First-principles data

1. acid dissociation equilibrium C2H7NO ⇌ H⁺ + C2H6NO⁻ in aqueous solution, ligand, in any protonation state: ethanolamine: DLPNO-CCSD(T)/CBS//B3LYP-D4 plus ωB97M-V/SMD solvation with no outer waters and a literature proton hydration energy (remark: the same calculation in ωB97M-V/SMD missed its lab check; the method's mean absolute error on like measurements is 3.2 log units) pKa at 25 °C 26.2
2. formation of neutral [RuF2(OH)(H2O)3] and H⁺ from the [RuF2(H2O)4]⁺ cation in water: r²SCAN-D4/SMD//B3LYP-D4 with 12 explicit outer waters (remark: the same calculation in ωB97M-V/SMD missed its lab check; the method's mean absolute error on like measurements is 2.6 log units) pKa at 25 °C 2.3
3. formation of neutral [FeCl2(OH)(H2O)2] plus H2O and H⁺ from the [FeCl2(H2O)4]⁺ cation in water: PBE0-D3(BJ)/SMD//B3LYP-D4 with no outer waters and a literature proton hydration energy (remark: the same calculation in ωB97M-V/SMD missed its lab check; the method's mean absolute error on like measurements is 4.1 log units) pKa at 25 °C 0.7
4. formation of neutral [PbF(OH)(H2O)2] and H⁺ from the [PbF(H2O)3]⁺ cation in water: LC-ωPBE-D3(BJ)/SMD//B3LYP-D4 with no outer waters and a literature proton hydration energy (remark: the same calculation in ωB97M-V/SMD missed its lab check; the method's mean absolute error on like measurements is 4.1 log units) pKa at 25 °C 10.3
5. acid dissociation equilibrium C2H3N3 ⇌ H⁺ + C2H2N3⁻ in aqueous solution, ligand, in any protonation state: 1,2,3-triazole: r²SCAN-D4/SMD//B3LYP-D4 with 12 explicit outer waters (remark: the method's mean absolute error on like measurements is 2.0 log units) pKa at 25 °C 7.2
6. the aqueous equilibrium [Sn(H2O)5]²⁺ ⇌ [Sn(OH)(H2O)3]⁺ + H2O + H⁺: PBE0-D3(BJ)/SMD//B3LYP-D4 with 12 explicit outer waters (remark: the same calculation in ωB97M-V/SMD missed its lab check; the method's mean absolute error on like measurements is 2.2 log units) pKa at 25 °C 2.5
7. formation of neutral [Cu(C6H4O2)(H2O)2] plus H2O and H⁺ from the [Cu(C6H5O2)(H2O)3]⁺ cation in water, ligand, in any protonation state: catecholate: r²SCAN-D4/SMD//B3LYP-D4 with 12 explicit outer waters (remark: the same calculation in ωB97M-V/SMD missed its lab check; the method's mean absolute error on like measurements is 2.6 log units; a structure keeps a stray imaginary mode; a ligand is largely a radical, so the oxidation state is only formal) pKa at 25 °C 2.6
8. acid ionization [VOF3(H2O)2](aq) ⇌ H⁺(aq) + [VOF3(OH)(H2O)]⁻(aq): LC-ωPBE-D3(BJ)/SMD//B3LYP-D4 with no outer waters and a literature proton hydration energy (remark: the same calculation in ωB97M-V/SMD missed its lab check; the method's mean absolute error on like measurements is 4.1 log units) pKa at 25 °C 2.0
9. ionization of the monoanion [MoO2F3(H2O)]⁻ to the dianion [MoO2F3(OH)]²⁻ and H⁺ in aqueous media: r²SCAN-D4/SMD//B3LYP-D4 with 12 explicit outer waters (remark: the same calculation in ωB97M-V/SMD missed its lab check; the method's mean absolute error on like measurements is 2.6 log units) pKa at 25 °C 5.1
10. acid dissociation [In(H2PO4)(H2O)5]²⁺ ⇌ [In(HPO4)(H2O)5]⁺ + H⁺ in water, ligand, in any protonation state: phosphate: ωB97M-V/SMD//B3LYP-D4 with no outer waters and a literature proton hydration energy (remark: this method missed its lab check; the method's mean absolute error on like measurements is 4.1 log units) pKa at 25 °C -0.8, standard Gibbs energy of reaction at 25 °C -4.6 kJ/mol
11. acid dissociation equilibrium C3H6O3 ⇌ H⁺ + C3H5O3⁻ in aqueous solution, ligand, in any protonation state: L-lactate: DLPNO-CCSD(T)/CBS//B3LYP-D4 plus ωB97M-V/SMD solvation with no outer waters and a literature proton hydration energy (remark: the same calculation in ωB97M-V/SMD missed its lab check; the method's mean absolute error on like measurements is 3.2 log units) pKa at 25 °C 6.1
12. C6H5O2⁻ = C6H4O2²⁻ + H⁺ in water, ligand, in any protonation state: catecholate: DLPNO-CCSD(T)/CBS//B3LYP-D4 plus ωB97M-V/SMD solvation with no outer waters and a literature proton hydration energy (remark: the same calculation in ωB97M-V/SMD missed its lab check; the method's mean absolute error on like measurements is 3.2 log units) pKa at 25 °C 22.9
13. acid dissociation equilibrium C6H8O7 ⇌ H⁺ + C6H7O7⁻ in aqueous solution, ligand, in any protonation state: citrate: ωB97M-V/SMD//B3LYP-D4 with no outer waters and a literature proton hydration energy (remark: this method missed its lab check; the method's mean absolute error on like measurements is 3.0 log units) pKa at 25 °C 3.1, standard Gibbs energy of reaction at 25 °C 17.8 kJ/mol
14. acid dissociation [Ru(NH3)4(H2O)2]²⁺ ⇌ [Ru(NH3)4(OH)(H2O)]⁺ + H⁺ in water: r²SCAN-D4/SMD//B3LYP-D4 with no outer waters and a literature proton hydration energy (remark: the same calculation in ωB97M-V/SMD missed its lab check; the method's mean absolute error on like measurements is 4.0 log units) pKa at 25 °C 13.7
15. the aqueous equilibrium [Zn(C2H6O7P2)(H2O)4] ⇌ [Zn(C2H5O7P2)(H2O)4]⁻ + H⁺, ligand, in any protonation state: 1-hydroxyethane-1,1-diphosphonate: r²SCAN-D4/SMD//B3LYP-D4 with no outer waters and a literature proton hydration energy (remark: the same calculation in ωB97M-V/SMD missed its lab check; the method's mean absolute error on like measurements is 4.0 log units) pKa at 25 °C 3.7
16. formation of [CeF(OH)(H2O)5]⁺(aq) from [CeF(H2O)7]²⁺(aq) with release of H⁺ and H2O into solution: LC-ωPBE-D3(BJ)/SMD//B3LYP-D4 with no outer waters and a literature proton hydration energy (remark: the same calculation in ωB97M-V/SMD missed its lab check; the method's mean absolute error on like measurements is 4.1 log units) pKa at 25 °C 12.8
17. the aqueous equilibrium [Mn(NH3)(H2O)5]²⁺ ⇌ [Mn(NH3)(OH)(H2O)4]⁺ + H⁺: r²SCAN-D4/SMD//B3LYP-D4 with 12 explicit outer waters (remark: the same calculation in ωB97M-V/SMD missed its lab check; the method's mean absolute error on like measurements is 2.6 log units) pKa at 25 °C 6.7
18. formation of [Ce(C6H4O2)(H2O)6]⁺(aq) from [Ce(C6H5O2)(H2O)7]²⁺(aq) with release of H⁺ and H2O into solution, ligand, in any protonation state: catecholate: r²SCAN-D4/SMD//B3LYP-D4 with 12 explicit outer waters (remark: the same calculation in ωB97M-V/SMD missed its lab check; the method's mean absolute error on like measurements is 2.6 log units; Ce's f orbital was held fixed, which can move it by several kJ/mol) pKa at 25 °C 3.6
19. formation of neutral [SeO(OH)2] and H⁺ from the [Se(OH)3]⁺ cation in water: DLPNO-CCSD(T)/CBS//B3LYP-D4 plus ωB97M-V/SMD solvation with no outer waters and a literature proton hydration energy (remark: the same calculation in ωB97M-V/SMD missed its lab check; the method's mean absolute error on like measurements is 4.4 log units) pKa at 25 °C -8.0
20. acid ionization [WOF3(OH)(H2O)](aq) ⇌ H⁺(aq) + [WO2F3(H2O)]⁻(aq): r²SCAN-D4/SMD//B3LYP-D4 with no outer waters and a literature proton hydration energy (remark: the same calculation in ωB97M-V/SMD missed its lab check; the method's mean absolute error on like measurements is 4.0 log units) pKa at 25 °C -3.0
21. ionization of the monoanion [NbOF2(OH)2(H2O)]⁻ to the dianion [NbOF2(OH)3]²⁻ and H⁺ in aqueous media: DLPNO-CCSD(T)/CBS//B3LYP-D4 plus ωB97M-V/SMD solvation with no outer waters and a literature proton hydration energy (remark: the same calculation in ωB97M-V/SMD missed its lab check; the method's mean absolute error on like measurements is 4.4 log units) pKa at 25 °C 13.7
22. the aqueous equilibrium [Al(OH)2(H2O)3]⁺ ⇌ [Al(OH)3(H2O)2] + H⁺: ωB97M-V/SMD//B3LYP-D4 with 12 explicit outer waters plus a DLPNO-CCSD(T) correction found without them (remark: the same calculation in ωB97M-V/SMD missed its lab check; the method's mean absolute error on like measurements is 1.9 log units) pKa at 25 °C 5.9
23. the aqueous equilibrium [Ta(C2O4)(OH)3(H2O)] ⇌ [Ta(C2O4)(OH)4]⁻ + H⁺, ligand, in any protonation state: oxalate: LC-ωPBE-D3(BJ)/SMD//B3LYP-D4 with no outer waters and a literature proton hydration energy (remark: the same calculation in ωB97M-V/SMD missed its lab check; the method's mean absolute error on like measurements is 4.1 log units) pKa at 25 °C 2.0
24. acid dissociation [Ni(C6H5N3)(H2O)5]²⁺ ⇌ [Ni(C6H4N3)(H2O)5]⁺ + H⁺ in water, ligand, in any protonation state: benzotriazole: LC-ωPBE-D3(BJ)/SMD//B3LYP-D4 with no outer waters and a literature proton hydration energy (remark: the same calculation in ωB97M-V/SMD missed its lab check; the method's mean absolute error on like measurements is 4.1 log units) pKa at 25 °C 8.4
25. aqueous equilibrium [WO2F(OH)2(H2O)]⁻ ⇌ [WO3F(OH)]²⁻ + H2O + H⁺: ωB97M-V/SMD//B3LYP-D4 with 12 explicit outer waters (remark: this method missed its lab check; the method's mean absolute error on like measurements is 1.6 log units) pKa at 25 °C 9.6, standard Gibbs energy of reaction at 25 °C 54.5 kJ/mol
26. acid ionization of [CuF2(H2O)4] to [CuF2(OH)(H2O)2]⁻ and H⁺ with loss of H2O in aqueous solution: PBE0-D3(BJ)/SMD//B3LYP-D4 with 12 explicit outer waters (remark: the same calculation in ωB97M-V/SMD missed its lab check; the method's mean absolute error on like measurements is 2.2 log units; a structure keeps a stray imaginary mode) pKa at 25 °C 5.2
27. formation of neutral [Cu(C2H7NO)(OH)] plus H2O and H⁺ from the [Cu(C2H7NO)(H2O)2]⁺ cation in water, ligand, in any protonation state: ethanolamine: PBE0-D3(BJ)/SMD//B3LYP-D4 with no outer waters and a literature proton hydration energy (remark: the same calculation in ωB97M-V/SMD missed its lab check; the method's mean absolute error on like measurements is 4.1 log units) pKa at 25 °C 7.8
28. the aqueous equilibrium [MoO2(H3SiO4)(OH)(H2O)2] ⇌ [MoO3(H3SiO4)]⁻ + 2 H2O + H⁺, ligand, in any protonation state: silicate: PBE0-D3(BJ)/SMD//B3LYP-D4 with no outer waters and a literature proton hydration energy (remark: the same calculation in ωB97M-V/SMD missed its lab check; the method's mean absolute error on like measurements is 4.1 log units) pKa at 25 °C -3.1
29. the aqueous equilibrium [Cu(HSO4)(H2O)3] ⇌ [Cu(SO4)(H2O)3]⁻ + H⁺, ligand, in any protonation state: sulfate: r²SCAN-D4/SMD//B3LYP-D4 with no outer waters and a literature proton hydration energy (remark: the same calculation in ωB97M-V/SMD missed its lab check; the method's mean absolute error on like measurements is 4.0 log units) pKa at 25 °C 1.2
30. acid dissociation [Ta(OH)3(H2O)3]²⁺ ⇌ [Ta(OH)4(H2O)2]⁺ + H⁺ in water: PBE0-D3(BJ)/SMD//B3LYP-D4 with 12 explicit outer waters (remark: the same calculation in ωB97M-V/SMD missed its lab check; the method's mean absolute error on like measurements is 2.2 log units) pKa at 25 °C -1.3
31. acid ionization of [ReO3(OH)(H2O)] to [ReO4]⁻ and H⁺ with loss of H2O in aqueous solution: PBE0-D3(BJ)/SMD//B3LYP-D4 with no outer waters and a literature proton hydration energy (remark: the same calculation in ωB97M-V/SMD missed its lab check; the method's mean absolute error on like measurements is 4.1 log units) pKa at 25 °C -9.7
32. acid ionization [Ru(C6H5O7)(H2O)3](aq) ⇌ H⁺(aq) + [Ru(C6H5O7)(OH)(H2O)2]⁻(aq), ligand, in any protonation state: citrate: PBE0-D3(BJ)/SMD//B3LYP-D4 with 12 explicit outer waters (remark: the same calculation in ωB97M-V/SMD missed its lab check; the method's mean absolute error on like measurements is 2.2 log units) pKa at 25 °C 3.3